Simulation summary

At the vdW-DF3-opt2 level, MgPd2Cu(110) (Fm-3m, No. 225) (10.7 Å film) (remark: doubtful) shows a D(E) averaged from about 0.2 eV below to about 0.2 eV above EF of 0.272 states/eV per atom.
At the MS-PBEl level, FeNi2 (P-62m) shows a D(E) averaged from about 0.2 eV below to about 0.2 eV above EF of 0.897 states/eV per atom, a spin polarization near the Fermi level of -65.87 % and a max. atomic spin moment ms of 2.832 μB.
At the DFT-PBEsol level, Ba4Sr4Ca5(100) (I4/m, No. 87) (7.4 Å film) shows a D(E) averaged from about 0.2 eV below to about 0.2 eV above EF of 1.359 states/eV per atom.
At the DFT-PBEsol level, Co2Ag2Cu3(001) (C2/m, No. 12) (11.8 Å film) shows a D(E) averaged from about 0.2 eV below to about 0.2 eV above EF of 0.850 states/eV per atom, a spin polarization near the Fermi level of -65.39 % and a max. atomic spin moment ms of 1.664 μB.
At the HSEsol+SOC level, CuSn4(100) (P4/nbm, No. 125) (9.4 Å film) shows a D(E) averaged from about 0.2 eV below to about 0.2 eV above EF of 0.393 states/eV per atom.
According to TM, TaMo8(110) (I4/mmm, No. 139) (13.3 Å film) has a D(E) averaged from about 0.2 eV below to about 0.2 eV above EF of 0.755 states/eV per atom.
At the DFT-PBEsol level, Nb2Fe(100) (I4/mcm, No. 140) (12.0 Å film) shows a D(E) averaged from about 0.2 eV below to about 0.2 eV above EF of 1.168 states/eV per atom.
At the DFT-PBEsol level, PdAg3(10-11) (P63/mmc, No. 194) (10.1 Å film) shows a D(E) averaged from about 0.2 eV below to about 0.2 eV above EF of 0.262 states/eV per atom.